Simulation summary

- gas-phase ion-pair formation e⁻ + Fe(CO)3(thf) → Fe(CO)2(thf)⁻ + CO⁺ + e⁻, thf: tetrahydrofuran: ωB97M-V//ωB97X-D3(BJ) (remark: not checked against measurements; a ground state's spin is unsure; spin-contaminated) reaction threshold energy from thermochemistry at 0 K 15.34 eV
- gas-phase dissociative ionization e⁻ + V(NtBu)Cl3 → VCl3 + NtBu⁺ (rearranged) + 2 e⁻: ωB97M-V//ωB97X-D3(BJ) (remark: not checked against measurements; the double hybrid and the other functionals disagree) reaction threshold energy from thermochemistry at 0 K 9.45 eV
- the gas-phase dissociative electron attachment e⁻ + Zr(NMe2)3(SMe) → Zr(NMe2)2(SMe) + NMe2⁻: r2SCAN-D4//ωB97X-D3(BJ) (remark: not checked against measurements) reaction threshold energy from thermochemistry at 0 K 3.20 eV
- the gas-phase ion-pair formation e⁻ + Pt(MeCp)HMe2 → PtHMe2⁺ + MeCp⁻ + e⁻: r2SCAN-D4//ωB97X-D3(BJ) (remark: not checked against measurements) reaction threshold energy from thermochemistry at 0 K 8.53 eV
- gas-phase ion-pair formation e⁻ + GeH2(NMe2) → GeH2⁻ + NMe2⁺ (rearranged) + e⁻: r2SCAN-D4//ωB97X-D3(BJ) (remark: not checked against measurements) reaction threshold energy from thermochemistry at 0 K 6.85 eV
- the gas-phase ion-pair formation e⁻ + Hf(SiH3)(NMe2)3 → Hf(SiH3)(NMe2)2⁺ + NMe2⁻ + e⁻: ωB97M-V//ωB97X-D3(BJ) (remark: not checked against measurements) reaction threshold energy from thermochemistry at 0 K 9.66 eV
- the gas-phase ion-pair formation e⁻ + PH2(SMe) → PH2⁻ + SMe⁺ (rearranged) + e⁻: B2GP-PLYP-D3(BJ)//ωB97X-D3(BJ) (remark: not checked against measurements) reaction threshold energy from thermochemistry at 0 K 9.44 eV
- gas-phase dissociative electron attachment e⁻ + Ge(dmae)2 → Ge(dmae) + dmae⁻, dmae: 2-dimethylaminoethoxo: ωB97M-V//ωB97X-D3(BJ) (remark: not checked against measurements) reaction threshold energy from thermochemistry at 0 K 2.41 eV
- gas-phase dissociative ionization e⁻ + AsMe2(SiMe3) → AsMe(SiMe3) + CH3⁺ + 2 e⁻: B2GP-PLYP-D3(BJ)//ωB97X-D3(BJ) (remark: not checked against measurements) reaction threshold energy from thermochemistry at 0 K 12.39 eV
- gas-phase dissociative ionization e⁻ + Ni(OH)(iPr-amd) → Ni(OH)⁺ + iPr-amd + 2 e⁻, iPr-amd: N,N'-diisopropylacetamidinato: PBE0-D3(BJ)//ωB97X-D3(BJ) (remark: not checked against measurements) reaction threshold energy from thermochemistry at 0 K 12.07 eV
- gas-phase dissociative ionization e⁻ + V(NHMe)4 → V(NHMe)3 + NHMe⁺ (rearranged) + 2 e⁻: B2GP-PLYP-D3(BJ)//ωB97X-D3(BJ) (remark: not checked against measurements) reaction threshold energy from thermochemistry at 0 K 9.38 eV
- gas-phase dissociative ionization e⁻ + ZrF(NMe2)2 → ZrF(NMe2) + NMe2⁺ (rearranged) + 2 e⁻: r2SCAN-D4//ωB97X-D3(BJ) (remark: not checked against measurements; a ground state's spin is unsure) reaction threshold energy from thermochemistry at 0 K 9.85 eV
- the gas-phase dissociative electron attachment e⁻ + InMe(OtBu) → InMe⁻ + OtBu: CCSD(T)//ωB97X-D3(BJ) (remark: not checked against measurements) reaction threshold energy from thermochemistry at 0 K 1.86 eV
- the gas-phase dissociative ionization e⁻ + Zr(NHtBu)(OMe)3 → Zr(NHtBu)(OMe)2⁺ (rearranged) + OCH3 + 2 e⁻: PBE0-D3(BJ)//ωB97X-D3(BJ) (remark: not checked against measurements) reaction threshold energy from thermochemistry at 0 K 10.18 eV
- gas-phase dissociative electron attachment e⁻ + P(OEt)3 → P(OEt)2⁻ + OEt: CCSD(T)//ωB97X-D3(BJ) (remark: not checked against measurements; a structure keeps a stray imaginary mode) reaction threshold energy from thermochemistry at 0 K 3.41 eV
- polar dissociation of an isolated FeF2(CO)2 molecule to FeF2(CO)⁻ and CO⁺ by electron impact: CCSD(T)//ωB97X-D3(BJ) (remark: not checked against measurements) reaction threshold energy from thermochemistry at 0 K 12.86 eV
- the gas-phase dissociative ionization e⁻ + ScCl3(PMe3) → ScCl2(PMe3)⁺ + Cl + 2 e⁻: r2SCAN-D4//ωB97X-D3(BJ) (remark: not checked against measurements) reaction threshold energy from thermochemistry at 0 K 11.14 eV
- gas-phase dissociative electron attachment e⁻ + SnEt2Cl2 → SnEt2Cl⁻ + Cl: CCSD(T)//ωB97X-D3(BJ) (remark: not checked against measurements) reaction threshold energy from thermochemistry at 0 K 1.73 eV
- gas-phase dissociative ionization e⁻ + Ti(OMe)4(AsH3) → Ti(OMe)3(AsH3)⁺ + OCH3 + 2 e⁻: PBE0-D3(BJ)//ωB97X-D3(BJ) (remark: not checked against measurements) reaction threshold energy from thermochemistry at 0 K 9.10 eV
- gas-phase dissociative electron attachment e⁻ + Se(NH2)(NHtBu) → Se(NHtBu) + NH2⁻: B2GP-PLYP-D3(BJ)//ωB97X-D3(BJ) (remark: not checked against measurements) reaction threshold energy from thermochemistry at 0 K 1.49 eV
- gas-phase dissociative electron attachment e⁻ + LaCl3(NHMe2) → LaCl2(NHMe2) + Cl⁻: CCSD(T)//ωB97X-D3(BJ) (remark: not checked against measurements) reaction threshold energy from thermochemistry at 0 K 2.11 eV
- gas-phase dissociative electron attachment e⁻ + TiCl3(dmp) → TiCl2(dmp) + Cl⁻, dmp: 3-dimethylaminopropyl: ωB97M-V//ωB97X-D3(BJ) (remark: not checked against measurements) reaction threshold energy from thermochemistry at 0 K -0.15 eV
- the gas-phase dissociative electron attachment e⁻ + HNsBu2 → CH3CH2CH(CH3)NHC(CH3)CH2CH3⁻ + H, parent molecule: di-sec-butylamine: CCSD(T)//ωB97X-D3(BJ) (remark: not checked against measurements) reaction threshold energy from thermochemistry at 0 K 3.78 eV
- gas-phase dissociative electron attachment e⁻ + SnMe3(NSi2H6) → SnMe2(NSi2H6) + CH3⁻: CCSD(T)//ωB97X-D3(BJ) (remark: not checked against measurements) reaction threshold energy from thermochemistry at 0 K 2.93 eV